DFT results

## a free-standing (110) film of 6 cation layers cut from tetragonal (P42/nmc) Hf0.5Zr0.5O2, indexed on a 3.6 × 3.6 × 5.2 Å cell, Hf and Zr in alternate planes, with 1 × (O replaced by NH) on each face per 26 Å² cell
r2SCAN on r2SCAN+rVV10 geometries results
remark: not checked against measurements; the bare film is only metastable; it may have no barrier to the lower form; only metastable
reaction energy relative to the bare film per O replaced by NH, with NH$_3$ consumed and H$_2$O released (negative if favorable): 0.912 eV

## vacuum-separated HfO$_2$ (001) slab containing 6 cation planes and constructed from the tetragonal structure (space group P42/nmc), indexed on a 3.6 × 3.6 × 5.2 Å cell, with 2 HF taken up on each face per 25 Å² cell
PBEsol on r2SCAN+rVV10 geometries results
remark: not checked against measurements; the bare film is only metastable; it may have no barrier to the lower form; only metastable
total-energy change on adsorption per HF added to the pristine slab (negative if stabilizing): -1.576 eV

## slab model of the orthorhombic Pca21 ZrO$_2$ (101) surface (free-standing, 4 cation layers), polar axis c, with 1 × (OH⁻ added on the positive face and H⁺ added on the negative face) per 37 Å² cell
one-shot HSE06 on r2SCAN+rVV10 orbitals and geometries results
remark: not checked against measurements; the bare film is only metastable
adsorption energy ΔE$_{ads}$ of H$_2$O on the bare slab, normalized per pair of surface charges added (negative if stabilizing): -2.283 eV